Computed values

- orthorhombic strontium peroxide (Cmce, No. 64), temperature: 600, bands: hse06, carriers: electrons, doping: 21: AMSET (r²SCAN's bands fitted to HSE06's, with spin-orbit coupling) AMSET n-type Seebeck coefficient at 10²¹ cm⁻³ and 600 K -237 μV K⁻¹